compound  space group  method  result
monoclinic IrPdSb4  P21/c, monoclinic  DFT-r2SCAN  palladium electric field gradient (V_zz) -1.86 ×10²¹ V/m²; (V_xx − V_yy)/V_zz at the Pd site 0.83; magnitude of e²qQ/h at the Pd site 29.7 MHz; highest ν_NQR(Pd) 8.08 MHz
triclinic C20H18N2O8  P-1, triclinic  r2SCAN+rVV10  nitrogen electric field gradient (V_zz) 2.15 ×10²¹ V/m²; (V_xx − V_yy)/V_zz at the N site 0.71; magnitude of e²qQ/h at the N site 1.06 MHz; highest ν_NQR(N) 0.983 MHz
CuMnIn2Te4  I-42m  r2SCAN+rVV10  tellurium electric field gradient (V_zz) -20.0 ×10²¹ V/m²; (V_xx − V_yy)/V_zz at the Te site 0.68
La6ZnGe  I4/mmm  DFT-r2SCAN  zinc electric field gradient (V_zz) -1.80 ×10²¹ V/m²; (V_xx − V_yy)/V_zz at the Zn site 0.00; magnitude of e²qQ/h at the Zn site 5.30 MHz; highest ν_NQR(Zn) 1.59 MHz; germanium electric field gradient (V_zz) -1.35 ×10²¹ V/m²; (V_xx − V_yy)/V_zz at the Ge site 0.00
TlScGa2Br6  R3  r2SCAN+rVV10  thallium electric field gradient (V_zz) 3.11 ×10²¹ V/m²; (V_xx − V_yy)/V_zz at the Tl site 0.00; scandium electric field gradient (V_zz) -0.105 ×10²¹ V/m²; (V_xx − V_yy)/V_zz at the Sc site 0.00; magnitude of e²qQ/h at the Sc site 0.560 MHz; highest ν_NQR(Sc) 0.120 MHz
orthorhombic SrGeBi  Cmcm, orthorhombic  r2SCAN+rVV10  strontium electric field gradient (V_zz) -1.13 ×10²¹ V/m²; (V_xx − V_yy)/V_zz at the Sr site 0.69; magnitude of e²qQ/h at the Sr site 8.34 MHz; highest ν_NQR(Sr) 1.34 MHz; germanium electric field gradient (V_zz) -11.1 ×10²¹ V/m²; (V_xx − V_yy)/V_zz at the Ge site 0.73
monoclinic YPt2Ge3  C2/m, monoclinic  DFT-r2SCAN  yttrium electric field gradient (V_zz) 7.25 ×10²¹ V/m²; (V_xx − V_yy)/V_zz at the Y site 0.43
tetragonal Rb2SeCl4  I4/mmm, tetragonal  r2SCAN+rVV10  chlorine electric field gradient (V_zz) 17.7 ×10²¹ V/m²; (V_xx − V_yy)/V_zz at the Cl site 0.08; magnitude of e²qQ/h at the Cl site 35.0 MHz; highest ν_NQR(Cl) 17.5 MHz
SrMg2CoGa  P4/mmm  DFT-r2SCAN  strontium electric field gradient (V_zz) -1.00 ×10²¹ V/m²; (V_xx − V_yy)/V_zz at the Sr site 0.00; magnitude of e²qQ/h at the Sr site 7.41 MHz; highest ν_NQR(Sr) 1.24 MHz; magnesium electric field gradient (V_zz) -3.17 ×10²¹ V/m²; (V_xx − V_yy)/V_zz at the Mg site 0.41
Na2Ra4W2O11  Amm2  DFT-r2SCAN  radium electric field gradient (V_zz) -17.6 ×10²¹ V/m²; (V_xx − V_yy)/V_zz at the Ra site 0.66
monoclinic Cs2LiNp2S6  C2/m, monoclinic  r2SCAN+rVV10  cesium electric field gradient (V_zz) -14.0 ×10²¹ V/m²; (V_xx − V_yy)/V_zz at the Cs site 0.16; magnitude of e²qQ/h at the Cs site 1.16 MHz; highest ν_NQR(Cs) 0.248 MHz; lithium electric field gradient (V_zz) 0.034 ×10²¹ V/m²; (V_xx − V_yy)/V_zz at the Li site 0.17
tetragonal Ba2InAl4Ge3  P-4m2, tetragonal  DFT-r2SCAN  barium electric field gradient (V_zz) -0.96 ×10²¹ V/m²; (V_xx − V_yy)/V_zz at the Ba site 0.25; magnitude of e²qQ/h at the Ba site 5.48 MHz; highest ν_NQR(Ba) 2.77 MHz; indium electric field gradient (V_zz) -11.8 ×10²¹ V/m²; (V_xx − V_yy)/V_zz at the In site 0.00